First-principles data

Task: estimate the DFT-PBEsol result for the Sc6RuGe2 (10-10) surface (P-62m) (slab thickness = 18.7 Å).
Answer: surface energy 1.36 J/m2